DFT results

## Ti2NiPt [P21/m], no spin
r2SCAN results
V/N: 14.4 Å³/atom

## Sn₃Si₂O(PO₄)₆(0001) surface [R3̄]
r2SCAN results
surface energy γ: 1.03 J/m^2

## Ba₂In₂O₅ [Ima2]
HSE06 results
total magnetic moment per atom: 0.00 μB/atom

## Pb₃Hf₂O₁₀ [Pbcn]
r2SCAN results
crystallographic density D_x: 9.63 g/cm^3
energy relative to the most stable decomposition products: 19 meV atom⁻¹
cohesive energy: 5.39 eV/atom

## ZnAuF₇(101) surface [Imma]
HSE06, as a correction to r²SCAN+rVV10 results
remark: from the mean of two faces 0.5 eV apart; a learned potential puts a cut that couldn't be used 0.09 J/m² lower
E_vac − E_VBM (HSE06): 11.24 eV
HSE06 electron affinity of the most stable surface: 8.06 eV

## Sc6Ir2O [P21/c], (10-4) surface
r2SCAN results
surface energy γ: 1.40 J/m^2

## Ca₂MgPd₁₃Si₂ [R3m]
r2SCAN results
V/N: 16.6 Å³/atom

## LiTiTa₃N₅ [Pmm2]
r2SCAN results
resistivity–MFP product: 25.7 10⁻¹⁶ Ω m²
resistivity times electron mean free path along the axis where the product is smallest: 20.7 10⁻¹⁶ Ω m²
ρλ figure of merit along the least favorable axis: 41.0 10⁻¹⁶ Ω m²
transport spin polarisation P_t (negative for minority spin): 0.00 %

## Mg₂ZnBeTe₄ [I4̄]
r2SCAN results
crystallographic density D_x: 4.47 g/cm^3
energy relative to the most stable decomposition products: 28 meV atom⁻¹
cohesive energy: 2.98 eV/atom

## Sr₇Pb₂V₂N₆ [C2/m]
r²SCAN+rVV10 results
formation enthalpy: -1.09 eV/atom

## Mg₇Hg₇ZnTcSe₈S₈ [Pm]
r²SCAN+rVV10 results
formation enthalpy: -0.77 eV/atom

## LiCu₂PS₄ [Pmn2₁]
DD-RSH-CAM with spin-orbit coupling results
calculated band gap: 3.32 eV

## BaSrTiO₄ [P2₁2₁2₁], treated as non-magnetic
r2SCAN results
formation enthalpy: -3.31 eV/atom
experiment: BaSrTiO4 (phase not stated): formation enthalpy = -2276.1 kJ/mol

## Pr₂AlO₃N [Immm]
r2SCAN results
V/N: 12.8 Å³/atom

## Sc29S35 [R-3]
r²SCAN+rVV10 results
crystallographic density D_x: 3.27 g/cm^3
energy relative to the most stable decomposition products: 88 meV atom⁻¹
cohesive energy: 5.75 eV/atom
D(E_F): 0.38 per eV per atom

## SrSnAs₂ [P2₁/c]
r2SCAN results
V/N: 30.9 Å³/atom

## α-Zr
r2SCAN results
mean specific surface energy of the Wulff polyhedron: 1.80 J/m^2
proportion of the equilibrium particle surface occupied by the dominant facet type: 34 %
particle flatness (Wulff model): 1
Wulff shape elongation: 1.06
Wulff shape sphericity Ψ: 0.98
energy of formation of a 5 nm nanocrystal: 0.335 eV/atom
experiment: mean surface energy = 1.9 J/m² (α (hcp))

## Ir₆BeGa₄Al [P2₁]
r2SCAN results
total magnetic moment per atom: 0.00 μB/atom

## Mn₂GeO₆ [P3̄1m]
r2SCAN results
crystallographic density D_x: 5.71 g/cm^3
energy relative to the most stable decomposition products: 75 meV atom⁻¹
cohesive energy: 4.91 eV/atom

## CrNb4V2SiO20 [P2], (010) surface
HSE06, as a correction to r²SCAN+rVV10 results
E_vac − E_VBM (HSE06): 9.65 eV
HSE06 electron affinity of the most stable surface: 7.03 eV

## Fe₄BAs₂ [I4/mcm]
a learned potential, on slabs that it relaxed and DFT didn't results
weighted surface energy ⟨γ⟩ from the Wulff construction (slabs optimised with an ML potential, not with DFT): 1.23 J/m^2
surface area share of the dominant form in the equilibrium morphology (slabs relaxed by ML potential, not DFT): 63 %
flatness of the Wulff construction from slabs optimized with a machine-learned interatomic potential and not with DFT: 1
elongation of the equilibrium crystal shape from slabs relaxed with a machine-learned potential rather than DFT: 1.5
Wulff particle sphericity Ψ (surface slabs relaxed by a machine-learning force field, not DFT): 0.87

## Lu3InO6 [Ia-3]
HSE06 results
calculated band gap: 3.96 eV

## Dy₁₅Mg₂I₁₆Cl₃₁(201) surface [P1]
r²SCAN+rVV10 results
surface energy γ: 0.12 J/m^2

## Sc₈WN₁₀ [C2/m]
r2SCAN results
V/N: 11.6 Å³/atom